amorphous InGaZnO₄, In atom (neighbours O at 2.09, 2.15, 2.17, 2.17 and 2.20 Å; nearest metal Ga at 2.93 Å; 2.76 Å from the defect) at an O vacancy with one H 2.5 Å away (charge 0; as H on metal; the missing O was bonded to 2 In and 2 Zn; the metals nearest to the vacant site are In at 2.3 Å, Zn at 2.4 Å, Zn at 2.4 Å, In at 2.8 Å and Zn at 2.9 Å) by HSE06 on r2SCAN geometries (remark: not checked against measurements; a learned potential made the glass; it may ionize in a larger cell; this method's Ga and In couplings were 30 to 70% too small in two measured radicals; the isotropic part lacks core polarization; this form is never the stable one in HSE06) => ¹¹⁵In Fermi contact hyperfine coupling 212 MHz, smallest-magnitude principal value of the ¹¹⁵In hyperfine tensor 209 MHz, principal ¹¹⁵In hyperfine coupling constant of intermediate magnitude 210 MHz, strongest principal hyperfine coupling to the indium-115 nucleus 218 MHz